Computed values

lone Cr adatom at a step of Al(100) whose edge runs along a close-packed row by transition-state theory on r²SCAN+rVV10 (remark: this method missed its lab check on barriers) => rate per path of hopping on the terrace (25 °C) 58 s⁻¹, rate per path of hopping on the terrace (100 °C) 8900 s⁻¹, rate per path of hopping on the terrace (250 °C) 2.8e+06 s⁻¹, rate per path of hopping on the terrace (400 °C) 6.6e+07 s⁻¹
isolated Ru(ads) at step B (triangular microfacet) of Re(0001) by transition-state theory on r²SCAN+rVV10 (remark: this method missed its lab check on barriers) => rate per path of hopping on the terrace (25 °C) 41000 s⁻¹, rate per path of hopping on the terrace (100 °C) 1.7e+06 s⁻¹, rate per path of hopping on the terrace (250 °C) 1.1e+08 s⁻¹, rate per path of hopping on the terrace (400 °C) 1.2e+09 s⁻¹
isolated Ti(ads) at step B (triangular microfacet) of Co(0001) by transition-state theory on r²SCAN+rVV10 with RPBE's prefactor (remark: this method missed its lab check on barriers; the search for paths was incomplete) => rate per path of hopping on the terrace (25 °C) 2.9e+10 s⁻¹, rate per path of hopping on the terrace (100 °C) 7.2e+10 s⁻¹
a single Sb adatom at an A step (with a square microfacet) of Hf(0001) by transition-state theory on RPBE with PBEsol's prefactor (remark: the same calculation in r2SCAN+rVV10 missed its lab check on barriers; the program warned about an electronic state; the slab's magnetism may be an artefact) => rate per path of hopping on the terrace (25 °C) 3.3e+10 s⁻¹
isolated Sn adatom at the A-type step (square microfacet) of Rh(111) by transition-state theory on r²SCAN+rVV10 with PBEsol's prefactor (remark: this method missed its lab check on barriers; the slab's magnetism may be an artefact) => rate per path of hopping on the terrace (25 °C) 9.8e+09 s⁻¹, rate per path of hopping on the terrace (100 °C) 2.7e+10 s⁻¹
isolated Ru(ads) at step B (triangular microfacet) of Au(111) by transition-state theory on RPBE with r²SCAN+rVV10's prefactor (remark: the same calculation in r2SCAN+rVV10 missed its lab check on barriers; a lower site may have been missed; the adatom is metastable, as it's lower once it enters or rearranges the surface) => rate per path of hopping on the terrace (25 °C) 7.9e+09 s⁻¹, rate per path of hopping on the terrace (100 °C) 2.4e+10 s⁻¹, rate per path of hopping on the terrace (250 °C) 8.9e+10 s⁻¹
lone Bi adatom at a step of Pt(100) whose edge runs along a close-packed row by transition-state theory on RPBE with r²SCAN+rVV10's prefactor (remark: the same calculation in r2SCAN+rVV10 missed its lab check on barriers) => rate per path of hopping on the terrace (25 °C) 0.00026 s⁻¹, rate per path of hopping on the terrace (100 °C) 0.40 s⁻¹, rate per path of hopping on the terrace (250 °C) 1700 s⁻¹, rate per path of hopping on the terrace (400 °C) 170000 s⁻¹
lone Ni adatom at a step of Cu(100) whose edge runs along a close-packed row by transition-state theory on PBEsol with r²SCAN+rVV10's prefactor (remark: the same calculation in r2SCAN+rVV10 missed its lab check on barriers) => rate per path of hopping on the terrace (25 °C) 0.016 s⁻¹, rate per path of hopping on the terrace (100 °C) 12 s⁻¹, rate per path of hopping on the terrace (250 °C) 25000 s⁻¹, rate per path of hopping on the terrace (400 °C) 1.7e+06 s⁻¹
Ir/Ir(111), single adatom at a B-type step with alternating Ir and Co edge atoms by transition-state theory on r²SCAN+rVV10 with PBEsol's prefactor (remark: this method missed its lab check on barriers; the adatom is metastable, as it's lower once it enters or rearranges the surface; the added element's arrangement is assumed) => rate per path of hopping on the terrace (25 °C) 1.1e+06 s⁻¹, rate per path of hopping on the terrace (100 °C) 2.1e+07 s⁻¹, rate per path of hopping on the terrace (250 °C) 6e+08 s⁻¹, rate per path of hopping on the terrace (400 °C) 3.9e+09 s⁻¹
isolated Pt adatom at the A-type step (square microfacet) of Os(0001) by transition-state theory on RPBE with r²SCAN+rVV10's prefactor (remark: the same calculation in r2SCAN+rVV10 missed its lab check on barriers) => rate per path of hopping on the terrace (25 °C) 3.3e+06 s⁻¹, rate per path of hopping on the terrace (100 °C) 4.9e+07 s⁻¹, rate per path of hopping on the terrace (250 °C) 1.1e+09 s⁻¹, rate per path of hopping on the terrace (400 °C) 5.8e+09 s⁻¹
a single Bi adatom at an A step (with a square microfacet) of Ni(111) by transition-state theory on r²SCAN+rVV10 with RPBE's prefactor (remark: this method missed its lab check on barriers) => rate per path of hopping on the terrace (25 °C) 8.5e+09 s⁻¹, rate per path of hopping on the terrace (100 °C) 2.2e+10 s⁻¹
isolated Bi adatom at the A-type step (square microfacet) of Ru(0001) by transition-state theory on RPBE with PBEsol's prefactor (remark: the same calculation in r2SCAN+rVV10 missed its lab check on barriers) => rate per path of hopping on the terrace (25 °C) 8.2e+09 s⁻¹, rate per path of hopping on the terrace (100 °C) 2.2e+10 s⁻¹
isolated Bi(ads) at step B (triangular microfacet) of Pd(111) by transition-state theory on PBEsol (remark: the same calculation in r2SCAN+rVV10 missed its lab check on barriers; the program warned about an electronic state; only a scale, as the barrier is under 3 kT) => rate per path of hopping on the terrace (250 °C) 1.2e+11 s⁻¹, rate per path of hopping on the terrace (400 °C) 2.1e+11 s⁻¹